LDA gives AlB2-type ZrB2 (P6/mmm) (-3% uniaxial strain along [1-100]) a density of states within about 0.2 eV of the Fermi energy of 0.095 states/eV per atom, an E(ε) − E(0) of 17.08 meV per atom and a longitudinal stress in uniaxial tension (+) or compression (−) of -18.47 GPa. r²SCAN gives Cd₂HgTe₃ (P3m1) an average volume per atom of 35 Å³ per atom. r²SCAN gives Hg2Zn2S3Te (R3m) (-1% biaxial strain in the (11-20) plane) an a-axis lattice constant of 4.064 angstrom, a unit-cell parameter c of 40.70 angstrom, a volumetric mass density of 6.399 g cm⁻³, an average distance from each atom to its closest neighbor of 2.433 angstrom, a min. Zn–1NN distance of 2.305 angstrom and a d_max from Zn to its first coordination shell of 2.453 angstrom. HSE06 gives OY₃ (P6₃22) a formation energy from the elements of -1.4 eV per atom.